* 4H-SiC, complex formed by a nitrogen atom occupying a carbon lattice site and a chlorine atom occupying a carbon lattice site, 4H polytype, charge -1, spin 1/2, on the hexagonal site of C and the hexagonal site of C, about C1 symmetry, nucleus: C with 4 Si at 1.84 to 1.90 Å, 1.84 Å from the atom with the most spin: DD-PBE0 on HSE06 geometries isotropic HFCC for ¹³C 28.3 MHz, dipolar part of the ¹³C hyperfine interaction, (A∥ − A_iso)/2 1.87 MHz, atomic spin population (Voronoi partitioning) 0.032 electrons